Calculated properties

When the reaction BH3(g) + Cl* → BH2* + HCl(g) (exchange with a surface group; the two bonds swap partners) at a surface Si atom on Cl-covered Si(001)-2×1 (2.36 nm² cell) is calculated with transition-state theory on HSE06-D3(BJ)//r²SCAN+rVV10 with a CCSD(T) cluster correction (remark: not checked against measurements), the log10 of the rate of crossing the barrier in s⁻¹ (from the gas at 1 Torr, per free site, 400 °C) is -12.1, the log10 of the rate of crossing the barrier in s⁻¹ (from the gas at 1 Torr, per free site, 600 °C) is -8.6, the log10 of the rate of crossing the barrier in s⁻¹ (from the gas at 1 Torr, per free site, 800 °C) is -6.4 and the log10 of the rate of crossing the barrier in s⁻¹ (from the gas at 1 Torr, per free site, 1000 °C) is -4.8.